Calculated properties

transition-state theory on r2SCAN+rVV10 gives the reaction MeOH → OMe* + H* (dissociative adsorption) on clean buckled-dimer Ge(100)-p(2×2) (surface cell area 1.28 nm²) (remark: this method missed its lab check on barriers) a common logarithm of the barrier-crossing frequency per free site, in s⁻¹, from the gas at 1 Torr and 100 °C of 2.8, a common logarithm of the barrier-crossing frequency per free site, in s⁻¹, from the gas at 1 Torr and 200 °C of 2.4, a common logarithm of the barrier-crossing frequency per free site, in s⁻¹, from the gas at 1 Torr and 300 °C of 2.1, a common logarithm of the barrier-crossing frequency per free site, in s⁻¹, from the gas at 1 Torr and 400 °C of 2.0, a log10 k (s⁻¹) for barrier crossing from the adsorbed state, 100 °C of 3.4 and a log10 k (s⁻¹) for barrier crossing from the adsorbed state, 200 °C of 5.3.
transition-state theory on r2SCAN+rVV10 gives the reaction H2(g) + CH3* → H* + CH4(g) (exchange with a surface group; the molecule's H atom bonds to the surface group's C atom, and the rest of the molecule stays on the surface) at a surface In atom on otherwise clean InP(111)A-2x2 (neighbouring P atom carrying H, lateral cell area 1.80 nm²) (remark: not checked against measurements) a common logarithm of the barrier-crossing frequency per free site, in s⁻¹, from the gas at 1 Torr and 400 °C of -5.5, a common logarithm of the barrier-crossing frequency per free site, in s⁻¹, from the gas at 1 Torr and 550 °C of -3.9 and a common logarithm of the barrier-crossing frequency per free site, in s⁻¹, from the gas at 1 Torr and 700 °C of -2.8.
transition-state theory on HSE06-D3(BJ)//r2SCAN+rVV10 gives the reaction CCl4(g) → CCl3* + Cl* (dissociative adsorption; CCl3 goes to the As atom and Cl to the Ga atom) at two top atoms that face each other across a trough (bare Ga and bare As) on bare GaAs(110) surface (surface cell area 1.35 nm²) (remark: r2SCAN+rVV10 missed its lab check on barriers; its electronic state is in doubt; the path was followed in a higher electronic state) a common logarithm of the barrier-crossing frequency per free site, in s⁻¹, from the gas at 1 Torr and 400 °C of 0.8, a common logarithm of the barrier-crossing frequency per free site, in s⁻¹, from the gas at 1 Torr and 550 °C of 1.2, a common logarithm of the barrier-crossing frequency per free site, in s⁻¹, from the gas at 1 Torr and 700 °C of 1.5, a log10 k (s⁻¹) for barrier crossing from the adsorbed state, 400 °C of 7.5, a log10 k (s⁻¹) for barrier crossing from the adsorbed state, 550 °C of 8.5 and a log10 k (s⁻¹) for barrier crossing from the adsorbed state, 700 °C of 9.2.
transition-state theory on ωB97M-V//r2SCAN+rVV10 gives the etch step SF4(g) → F (on 1 Zn) + SF3 (on 1 S and 1 Zn) (SF4 breaking its S-F bond) on bare zinc-blende ZnS(110) (surface unit cell of 1.22 nm²) (remark: not checked against measurements) a log10 of the gas-surface reaction rate per open site in s⁻¹ at 1 Torr and 25 °C, gas phase as the initial state of -16.2, a log10 of the gas-surface reaction rate per open site in s⁻¹ at 1 Torr and 250 °C, gas phase as the initial state of -8.8, a log10 of the gas-surface reaction rate per open site in s⁻¹ at 1 Torr and 600 °C, gas phase as the initial state of -4.6, a log10 k (k in s⁻¹) at 25 °C, starting from the adsorbed state of -14.2, a log10 k (k in s⁻¹) at 250 °C, starting from the adsorbed state of -2.8 and a log10 k (k in s⁻¹) at 600 °C, starting from the adsorbed state of 3.3.
transition-state theory on r2SCAN+rVV10 predicts that the reaction O-ZnMe* + NH3 → O-Zn(NH2)* + CH4 (co-reactant's ligand exchange; following O-H* + ZnMe2 → O-ZnMe* + CH4; the grafted Zn is bonded to one O of the surface) on (101) face of α-cristobalite (SiO2) bearing 4.9 single silanols (≡Si–OH) per square nanometre (1.63 nm² surface cell) (remark: this method missed its lab check on barriers) has a common logarithm of the reaction rate in s⁻¹ per open site under 1 Torr of reactant gas at 200 °C of 1.5, a common logarithm of the reaction rate in s⁻¹ per open site under 1 Torr of reactant gas at 300 °C of 1.6, a common logarithm of the reaction rate in s⁻¹ per open site under 1 Torr of reactant gas at 400 °C of 1.6, a log10 k for the surface reaction of the adsorbed reactant (k in s⁻¹, 100 °C) of 0.0, a log10 k for the surface reaction of the adsorbed reactant (k in s⁻¹, 200 °C) of 2.5 and a log10 k for the surface reaction of the adsorbed reactant (k in s⁻¹, 300 °C) of 4.1.
transition-state theory on r2SCAN+rVV10 gives the reaction SiH2Cl2 → SiH2Cl* + Cl* (dissociative adsorption) on bare Au(111) surface (surface cell area 1.16 nm²) (remark: this method missed its lab check on barriers; a lower path may exist) a common logarithm of the barrier-crossing frequency per free site, in s⁻¹, from the gas at 1 Torr and 100 °C of -6.5, a common logarithm of the barrier-crossing frequency per free site, in s⁻¹, from the gas at 1 Torr and 200 °C of -4.9, a common logarithm of the barrier-crossing frequency per free site, in s⁻¹, from the gas at 1 Torr and 300 °C of -3.8, a common logarithm of the barrier-crossing frequency per free site, in s⁻¹, from the gas at 1 Torr and 400 °C of -3.0, a log10 k (s⁻¹) for barrier crossing from the adsorbed state, 100 °C of -2.1 and a log10 k (s⁻¹) for barrier crossing from the adsorbed state, 200 °C of 0.8.
transition-state theory on rev-vdW-DF2//r2SCAN+rVV10 predicts that the etch step CF4(g) → CF3 (on 2 Ti) + F (on 1 Ti) (CF4 breaking its C-F bond) on bare TiN(100) (1.16 nm² cell) (remark: not checked against measurements) has a log10 of the gas-surface reaction rate per open site in s⁻¹ at 1 Torr and 25 °C, gas phase as the initial state of -7.5, a log10 of the gas-surface reaction rate per open site in s⁻¹ at 1 Torr and 250 °C, gas phase as the initial state of -2.9, a log10 of the gas-surface reaction rate per open site in s⁻¹ at 1 Torr and 600 °C, gas phase as the initial state of -0.2, a log10 k (k in s⁻¹) at 25 °C, starting from the adsorbed state of 0.1 and a log10 k (k in s⁻¹) at 250 °C, starting from the adsorbed state of 5.7.
transition-state theory on ωB97M-V//r2SCAN+rVV10 with a CCSD(T) cluster correction gives the etch step H(g) → H (on its neighbour C), with the surface's C-C parted (the first reaction of H• near the C-C back bond of (*C)2(*CH)CH) on dimerized diamond(100)-(2×1) surface with a full monolayer of H, one per dimer atom (surface unit cell of 1.01 nm²) (remark: this method missed its lab check on barriers; another bond may react more easily; semilocal DFT tends to lower or remove radicals' barriers) a log10 of the gas-surface reaction rate per open site in s⁻¹ at 1 Torr and 25 °C, gas phase as the initial state of -25.1, a log10 of the gas-surface reaction rate per open site in s⁻¹ at 1 Torr and 250 °C, gas phase as the initial state of -12.3 and a log10 of the gas-surface reaction rate per open site in s⁻¹ at 1 Torr and 600 °C, gas phase as the initial state of -5.5.
transition-state theory on rev-vdW-DF2//r2SCAN+rVV10 gives the reaction SnCl2(g) + H* → SnHCl2* (insertion in a surface bond) at a surface Si atom on Si(111):H (1.15 nm² surface cell) (remark: not checked against measurements) a common logarithm of the reaction rate in s⁻¹ per open site under 1 Torr of reactant gas at 400 °C of -6.5, a common logarithm of the reaction rate in s⁻¹ per open site under 1 Torr of reactant gas at 600 °C of -4.7, a common logarithm of the reaction rate in s⁻¹ per open site under 1 Torr of reactant gas at 800 °C of -3.5, a common logarithm of the reaction rate in s⁻¹ per open site under 1 Torr of reactant gas at 1000 °C of -2.6, a log10 k for the surface reaction of the adsorbed reactant (k in s⁻¹, 400 °C) of 1.5 and a log10 k for the surface reaction of the adsorbed reactant (k in s⁻¹, 600 °C) of 3.9.
transition-state theory on HSE06-D3(BJ)//r2SCAN+rVV10 predicts that the reaction C2H4(g) → C2H4* (addition to dangling bonds; one C atom bonds to each site) at two top atoms that face each other across a trough (bare Ge and bare Ge) on Si(110) surface with all other surface sites capped by H (surface cell area 1.25 nm²) (remark: r2SCAN+rVV10 missed its lab check on barriers) has a common logarithm of the barrier-crossing frequency per free site, in s⁻¹, from the gas at 1 Torr and 400 °C of 3.4, a common logarithm of the barrier-crossing frequency per free site, in s⁻¹, from the gas at 1 Torr and 600 °C of 3.1, a common logarithm of the barrier-crossing frequency per free site, in s⁻¹, from the gas at 1 Torr and 800 °C of 3.0, a common logarithm of the barrier-crossing frequency per free site, in s⁻¹, from the gas at 1 Torr and 1000 °C of 2.9, a log10 k (s⁻¹) for barrier crossing from the adsorbed state, 400 °C of 11.3 and a log10 k (s⁻¹) for barrier crossing from the adsorbed state, 600 °C of 11.6.
transition-state theory on HSE06-D3(BJ)//r2SCAN+rVV10 gives the reaction H(g) + F* → HF(g) (abstraction by a radical) at a surface Si atom on 4H-SiC(11-20) that is otherwise covered with H (neighbouring C atom carrying H, lateral cell area 1.07 nm²) (remark: r2SCAN+rVV10 missed its lab check on barriers; a barrierless path may exist; a lower path may exist) a common logarithm of the barrier-crossing frequency per free site, in s⁻¹, from the gas at 1 Torr and 1100 °C of 0.0, a common logarithm of the barrier-crossing frequency per free site, in s⁻¹, from the gas at 1 Torr and 1350 °C of 1.0 and a common logarithm of the barrier-crossing frequency per free site, in s⁻¹, from the gas at 1 Torr and 1600 °C of 1.7.
transition-state theory on rev-vdW-DF2//r2SCAN+rVV10 gives the reaction N-Si(SiCl3)(NH2)2* + NH3 → N-Si(NH2)3* + SiHCl3 (co-reactant's ligand exchange; following N-H* + Si2Cl6 → N-Si(SiCl3)Cl2* + HCl and then N-Si(SiCl3)Cl2* + NH3 → N-Si(SiCl3)Cl(NH2)* + HCl and then N-Si(SiCl3)Cl(NH2)* + NH3 → N-Si(SiCl3)(NH2)2* + HCl; the grafted Si is bonded to one NH of the surface; SiCl3 = trichlorosilyl) on β-Si3N4(0001) surface with 6.0 NH2/nm² and 6.0 NH/nm² (1.50 nm² surface cell) (remark: r2SCAN+rVV10 missed its lab check on barriers) a common logarithm of the reaction rate in s⁻¹ per open site under 1 Torr of reactant gas at 100 °C of -2.4, a common logarithm of the reaction rate in s⁻¹ per open site under 1 Torr of reactant gas at 200 °C of -1.6, a common logarithm of the reaction rate in s⁻¹ per open site under 1 Torr of reactant gas at 300 °C of -1.1, a common logarithm of the reaction rate in s⁻¹ per open site under 1 Torr of reactant gas at 400 °C of -0.7, a log10 k for the surface reaction of the adsorbed reactant (k in s⁻¹, 100 °C) of 2.7 and a log10 k for the surface reaction of the adsorbed reactant (k in s⁻¹, 200 °C) of 4.4.
transition-state theory on RPBE//r2SCAN+rVV10 gives the ligand transfer F* + SOCl2 → Cl* + SOFCl, which hands Cl to a top In atom (originally bonded to 6 F) on InF3(01-12) (1.17 nm² cell) (remark: r2SCAN+rVV10 missed its lab check on barriers; the barrier may be largely the molecule's release from another site) a log10 of the gas-surface reaction rate per open site in s⁻¹ at 1 Torr and 150 °C, gas phase as the initial state of -7.3, a log10 of the gas-surface reaction rate per open site in s⁻¹ at 1 Torr and 250 °C, gas phase as the initial state of -5.7 and a log10 of the gas-surface reaction rate per open site in s⁻¹ at 1 Torr and 350 °C, gas phase as the initial state of -4.5.
transition-state theory on r2SCAN+rVV10 gives the reaction O-H* + PCl3 → O-PCl2* + HCl (first ligand exchange) on hydroxylated α-Al2O3(0001) (15.3 bridging OH nm⁻²) (1.37 nm² surface cell) (remark: this method missed its lab check on barriers) a common logarithm of the reaction rate in s⁻¹ per open site under 1 Torr of reactant gas at 100 °C of -0.9, a common logarithm of the reaction rate in s⁻¹ per open site under 1 Torr of reactant gas at 200 °C of -0.4, a common logarithm of the reaction rate in s⁻¹ per open site under 1 Torr of reactant gas at 300 °C of -0.1, a common logarithm of the reaction rate in s⁻¹ per open site under 1 Torr of reactant gas at 400 °C of 0.2, a log10 k for the surface reaction of the adsorbed reactant (k in s⁻¹, 100 °C) of 3.4 and a log10 k for the surface reaction of the adsorbed reactant (k in s⁻¹, 200 °C) of 5.4.
transition-state theory on rev-vdW-DF2//r2SCAN+rVV10 predicts that the reaction Sb(CH3)3(g) → Sb(CH3)2* + CH3* (dissociative adsorption; Sb(CH3)2 goes to the Sb atom and CH3 to the Al atom) at two bonded surface atoms (bare Al and bare Sb) on bare AlSb(110) surface (surface cell area 1.61 nm²) (remark: r2SCAN+rVV10 missed its lab check on barriers; a higher saddle may lie on the way) has a common logarithm of the barrier-crossing frequency per free site, in s⁻¹, from the gas at 1 Torr and 400 °C of -3.1, a common logarithm of the barrier-crossing frequency per free site, in s⁻¹, from the gas at 1 Torr and 550 °C of -2.2, a common logarithm of the barrier-crossing frequency per free site, in s⁻¹, from the gas at 1 Torr and 700 °C of -1.6, a log10 k (s⁻¹) for barrier crossing from the adsorbed state, 400 °C of 2.4, a log10 k (s⁻¹) for barrier crossing from the adsorbed state, 550 °C of 4.5 and a log10 k (s⁻¹) for barrier crossing from the adsorbed state, 700 °C of 5.9.
transition-state theory on r2SCAN+rVV10 gives the ligand transfer F* + Ga(CH3)3 → CH3* + GaF(CH3)2, which hands CH3 to a top Zr atom (originally bonded to 6 F) on β-ZrF4 (-111) surface (surface unit cell of 1.80 nm²) (remark: this method missed its lab check on barriers; a higher saddle may lie on the way; a lower path may exist; the products lie above the transition state) a log10 of the gas-surface reaction rate per open site in s⁻¹ at 1 Torr and 150 °C, gas phase as the initial state of 0.8, a log10 of the gas-surface reaction rate per open site in s⁻¹ at 1 Torr and 250 °C, gas phase as the initial state of 0.5, a log10 of the gas-surface reaction rate per open site in s⁻¹ at 1 Torr and 350 °C, gas phase as the initial state of 0.3, a log10 k (k in s⁻¹) at 150 °C, starting from the adsorbed state of 6.1, a log10 k (k in s⁻¹) at 250 °C, starting from the adsorbed state of 7.0 and a log10 k (k in s⁻¹) at 350 °C, starting from the adsorbed state of 7.6.